Calculated properties

| Crystal | Space group | Method | Result |
|---|---|---|---|
| K6Pb2O5 | P-1, No. 2 | r2SCAN | electrons per atom (filled shells, O 2p) 5.1; band centre from the valence band top (filled shells, O 2p) -1.20 eV |
| Sc3Se2 | R-3m, No. 166 | r2SCAN | electrons per atom (filled shells, Sc 3d) 1.9; band centre from the Fermi level (filled shells, Sc 3d) -2.21 eV; electrons per atom (filled shells, Se 4p) 4.7; band centre from the Fermi level (filled shells, Se 4p) -5.07 eV |
| CoRh2Zn | P4/mmm | r2SCAN | electrons per atom (filled shells, Co 3d) 7.4; band centre from the Fermi level (filled shells, Co 3d) -3.78 eV; electrons per atom (filled shells, Rh 4d) 8.5; band centre from the Fermi level (filled shells, Rh 4d) -2.74 eV; electrons per atom (filled shells, Zn 3d) 10; band centre from the Fermi level (filled shells, Zn 3d) -7.18 eV |
| La7CoPt4 | Cm, No. 8 | r2SCAN | electrons per atom (filled shells, La 5d) 2.1; band centre from the Fermi level (filled shells, La 5d) -2.23 eV; electrons per atom (filled shells, La 4f) 0.2; band centre from the Fermi level (filled shells, La 4f) -2.20 eV; electrons per atom (filled shells, Co 3d) 8.0; band centre from the Fermi level (filled shells, Co 3d) -1.50 eV |
| Tl5UTe5 | P-1, No. 2 | r²SCAN+rVV10 | electrons per atom (filled shells, Te 5s) 1.7; band centre from the valence band top (filled shells, Te 5s) -10.55 eV; electrons per atom (filled shells, Te 5p) 4.2; band centre from the valence band top (filled shells, Te 5p) -1.91 eV |
| Zr2Ru12Si7 | P-6, No. 174 | r2SCAN | electrons per atom (filled shells, Zr 4d) 2.8; band centre from the Fermi level (filled shells, Zr 4d) -2.22 eV; electrons per atom (filled shells, Ru 4d) 7.4; band centre from the Fermi level (filled shells, Ru 4d) -2.63 eV; electrons per atom (filled shells, Si 3p) 2.7; band centre from the Fermi level (filled shells, Si 3p) -3.99 eV |
| Rb2UO2Se2 | C2/m, No. 12 | r²SCAN+rVV10 | electrons per atom (filled shells, O 2p) 4.4; band centre from the valence band top (filled shells, O 2p) -3.77 eV; electrons per atom (filled shells, Se 4p) 4.7; band centre from the valence band top (filled shells, Se 4p) -0.85 eV |
| Ruddlesden–Popper Ba3Zr2O7 | - | r2SCAN | electrons per atom (filled shells, Ba 5p) 5.9; band centre from the valence band top (filled shells, Ba 5p) -10.63 eV; electrons per atom (filled shells, Zr 4d) 1.9; band centre from the valence band top (filled shells, Zr 4d) -2.58 eV; electrons per atom (filled shells, O 2p) 5.1; band centre from the valence band top (filled shells, O 2p) -1.46 eV |
| Ti3ZnN | Pm-3m | r2SCAN | electrons per atom (filled shells, Ti 3d) 2.9; band centre from the Fermi level (filled shells, Ti 3d) -2.04 eV; electrons per atom (filled shells, Zn 3d) 9.9; band centre from the Fermi level (filled shells, Zn 3d) -7.21 eV; electrons per atom (filled shells, N 2p) 4.2; band centre from the Fermi level (filled shells, N 2p) -5.64 eV |
| C11H10N2O3 | P21/m | r²SCAN+rVV10 | electrons per atom (filled shells, C 2p) 2.5; band centre from the valence band top (filled shells, C 2p) -5.87 eV; electrons per atom (filled shells, H 1s) 0.6; band centre from the valence band top (filled shells, H 1s) -6.13 eV; electrons per atom (filled shells, O 2p) 4.6; band centre from the valence band top (filled shells, O 2p) -4.01 eV |
| MnSc2TiO6 | P21/c, No. 14 | r²SCAN+U | electrons per atom (filled shells, Mn 3d) 5.2; band centre from the valence band top (filled shells, Mn 3d) -2.83 eV; electrons per atom (filled shells, Sc 3d) 1.2; band centre from the valence band top (filled shells, Sc 3d) -4.34 eV; electrons per atom (filled shells, Ti 3d) 1.9; band centre from the valence band top (filled shells, Ti 3d) -4.81 eV |
| K2Cu3(SeO3)4 | P-1 | r²SCAN+U | electrons per atom (filled shells, K 3p) 6.0; band centre from the valence band top (filled shells, K 3p) -11.38 eV; electrons per atom (filled shells, Cu 3d) 9.2; band centre from the valence band top (filled shells, Cu 3d) -3.29 eV; electrons per atom (filled shells, Se 4p) 2.2; band centre from the valence band top (filled shells, Se 4p) -4.91 eV |
| BaZnOTe | P63mc, No. 186 | r²SCAN+rVV10 | electrons per atom (filled shells, Te 5s) 1.9; band centre from the valence band top (filled shells, Te 5s) -10.55 eV; electrons per atom (filled shells, Te 5p) 5.2; band centre from the valence band top (filled shells, Te 5p) -1.92 eV |
| CH3KO4S | P21/c, No. 14 | r²SCAN+rVV10 | electrons per atom (filled shells, O 2p) 4.8; band centre from the valence band top (filled shells, O 2p) -2.71 eV; electrons per atom (filled shells, S 3p) 1.2; band centre from the valence band top (filled shells, S 3p) -5.72 eV |
| UPtIn | P-62m, No. 189 | r2SCAN | electrons per atom (filled shells, U 6d) 2.6; band centre from the Fermi level (filled shells, U 6d) -2.89 eV; electrons per atom (filled shells, U 5f) 3.0; band centre from the Fermi level (filled shells, U 5f) -0.58 eV; electrons per atom (filled shells, Pt 5d) 8.8; band centre from the Fermi level (filled shells, Pt 5d) -3.80 eV |
| C6H15Cl3N3Sc | P21/m, No. 11 | r²SCAN+rVV10 | electrons per atom (filled shells, C 2p) 3.0; band centre from the valence band top (filled shells, C 2p) -4.77 eV; electrons per atom (filled shells, Cl 3p) 5.6; band centre from the valence band top (filled shells, Cl 3p) -1.16 eV |
| Pb3Po2Br2 | C2/m, No. 12 | r²SCAN+rVV10 | electrons per atom (filled shells, Pb 6s) 2.0; band centre from the valence band top (filled shells, Pb 6s) -7.87 eV; electrons per atom (filled shells, Pb 6p) 1.7; electrons per atom (filled shells, Po 6p) 4.3; band centre from the valence band top (filled shells, Po 6p) -1.83 eV; electrons per atom (filled shells, Br 4p) 5.4 |
| Ag2NiPO4 | Pmn21, No. 31 | r²SCAN+U | electrons per atom (filled shells, O 2p) 5.1; band centre from the Fermi level (filled shells, O 2p) -5.30 eV |
| BaIrPd2In4 | R-3m, No. 166 | r2SCAN | electrons per atom (filled shells, In 5s) 1.2; band centre from the Fermi level (filled shells, In 5s) -5.73 eV; electrons per atom (filled shells, In 5p) 2.2; band centre from the Fermi level (filled shells, In 5p) -3.03 eV |
| SrFeTeO6 | P-31c | r²SCAN+U | electrons per atom (filled shells, O 2p) 5.0; band centre from the valence band top (filled shells, O 2p) -2.87 eV |
| ScPdP | P21/m, No. 11 | r2SCAN | electrons per atom (filled shells, Sc 3d) 1.9; band centre from the Fermi level (filled shells, Sc 3d) -2.94 eV; electrons per atom (filled shells, Pd 4d) 9.3; band centre from the Fermi level (filled shells, Pd 4d) -3.99 eV; electrons per atom (filled shells, P 3p) 4.0; band centre from the Fermi level (filled shells, P 3p) -4.34 eV |
| SrSc2In9 | P4/mmm | r2SCAN | electrons per atom (filled shells, Sc 3d) 2.0; band centre from the Fermi level (filled shells, Sc 3d) -1.67 eV; electrons per atom (filled shells, In 5s) 1.2; band centre from the Fermi level (filled shells, In 5s) -5.32 eV; electrons per atom (filled shells, In 5p) 2.1; band centre from the Fermi level (filled shells, In 5p) -3.08 eV |
| BiPdIrO6 | P42nm, No. 102 | r2SCAN | electrons per atom (filled shells, Ir 5d) 6.5; band centre from the Fermi level (filled shells, Ir 5d) -4.11 eV; electrons per atom (filled shells, O 2p) 4.9; band centre from the Fermi level (filled shells, O 2p) -4.35 eV |
| Au7P10I | P-31m, No. 162 | r2SCAN | electrons per atom (filled shells, Au 5d) 9.6; band centre from the valence band top (filled shells, Au 5d) -3.86 eV; electrons per atom (filled shells, P 3p) 3.5; electrons per atom (filled shells, I 5p) 5.6; band centre from the valence band top (filled shells, I 5p) -1.62 eV |